Calculated properties

GGA-PBE predicts that Ta4SiC3 in Pm-3m has a volume of 13 Å³ per atom.

RPBE predicts that WC-type TaC in P-6m2 has a DOS near EF (about ±0.2 eV) of 0.816 states/eV per atom and a mean carrier speed at the Fermi energy of 3.703 10⁵ m/s.

SevenNet-0 (machine-learned potential) gives GeSi2 in C2/m a volume of 21 Å³ per atom.

PET-OMAD-S (machine-learned potential) predicts that YSc4N5 in Immm has a volume of 12 Å³ per atom.

PBE+D3(BJ) predicts that the point defect N(C) in SiC in C2/m (1 in 14) has a unit-cell edge length a of 3.771 Å, a unit-cell edge length b of 9.640 Å, a cell parameter along the c axis of 3.124 Å, an average nearest-neighbor distance at the doped site of 1.373 Å and a relative change in mean atomic volume of -0.988 %.

GGA-PBEsol gives Sc2Nb2Al3GaSb4 in Cm a DOS near EF (about ±0.4 eV) of 0.437 states/eV per atom and an alloy formation enthalpy from the Amm2 parent compounds ScNbGa2Sb2 and ScNbAl2Sb2 of 16.01 meV per atom.

BLYP predicts that ZrO2 (010) in Pnma (8.0 Å film) has a theoretical energy gap of 4.6 eV. As measured, bulk ZrO2 (phase not stated) has a band gap of 5.8 eV.

GW (G₀W₀@PBE) gives Si a theoretical energy gap of 1.0 eV. When Si (Fd-3m) is measured, the band gap is 1.1 eV (crystalline).

GGA-PBE predicts that TaNb3P4 in P1 has a unit-cell edge length a of 3.340 Å, a unit-cell edge length b of 6.190 Å and a cell parameter along the c axis of 6.684 Å.

PBE0 gives a neutral S vacancy in Hg2STe in P63mc (32-atom cell) a theoretical largest spacing between adjacent energy levels near the Fermi level of 0.706 eV and a theoretical energy gap between occupied and unoccupied states of 0.706 eV.

RPBE predicts that Cs3BrI2 (110) in P4/mmm (12.5 Å film) has an E_vac − E_VBM of 5.0 eV.

HSE06 hybrid DFT predicts that HfZr2SnO8 in P-1 has a theoretical energy gap of 4.3 eV.

PBE+D3(BJ) gives the neutral point defect Va(Ge) in Ge3N4 in I-43d (28-atom cell) a theoretical largest spacing between adjacent energy levels near the Fermi level of 0.720 eV and a theoretical energy gap between occupied and unoccupied states of 0.111 eV.

rev-vdW-DF2 gives a two-dimensional crystal of Pb2SnO3 in P21/m (2 layers) a cleavage energy of 0.3 J/m^2.

SCAN predicts that Hf2Zr4CN5 in C2/m (remark: doubtful: it includes the strain energy of another functional's geometry) has an E_f of -1.9 eV atom⁻¹.

PET-OMat-S (machine-learned potential) gives VCr3Te6 in R-3 a volume of 25 Å³ per atom.